First-principles data

Calculations on a sheet of In2SeS [P63mc] (2 layers) with PBEsol+D3(BJ) (remark: doubtful) yield an electron affinity of 4.94 eV.